Simulation summary

## Sr2PrInSe5 (Cmc21)
hybrid DFT (HSE06) results
HSE06 max(⟨m_e*⟩, ⟨m_h*⟩): 1.659 m0